## Ti₂O₂F₃ in Cc
r²SCAN+U shifted to the HSE06 gap results
long-wavelength refractive-index anisotropy: 0.290
Δn(589 nm): 0.329